DFT results

DFT-r2SCAN gives a Cl substitutional on O in cubic yttrium oxide (net spin moment: 0 μB for charge +1, 1 μB for charge 0) (remark: such energies were too low in their lab check) a vertical photoionisation energy for electron release from charge state 0 of 1.82 eV.

DD-r2SCAN gives the H interstitial complexed with a missing O atom in HZO (HfZrO$_{4}$) (space group Pc) (O site, 1 Hf + 2 Zr neighbours at a mean 2.11 Å, net moment 0 μB at charge -1 and 1 μB at charge -2, metastable form at charge -1) (remark: a lower electronic state was found; such values missed their lab check) a vertical photoionisation energy for electron release from charge state -2 of 1.94 eV.

DFT-r2SCAN gives a W substitutional on Hf complexed with a Si substitutional on Hf in m-hafnium oxide (M$_{tot}$ = 1 μ_B at q = -1, M$_{tot}$ = 2 μ_B at q = -2, metastable state at q = -1) (remark: may be a broken-symmetry spin state; such energies were too low in their lab check) a vertical photoionisation energy for electron release from charge state -2 of 1.74 eV.